Task: estimate the HSE06 on r²SCAN geometries result for an O atom (bonded to 3 In, 1 Ga and 1 Zn; to 3 In and 1 Ga without the defect; 2.79 Å from the defect) at an O vacancy (charge 0; the missing O was bonded to 1 In and 3 Zn; nearest metals Zn at 1.6 Å, In at 1.7 Å, Zn at 1.8 Å, Zn at 2.8 Å and Zn at 3.3 Å) in amorphous InGaZnO4 (remark: such values missed their lab check; a learned potential made the glass; includes a lasting rearrangement of the glass).
Answer: C_Q (e²qQ/h) of ¹⁷O -3.07 MHz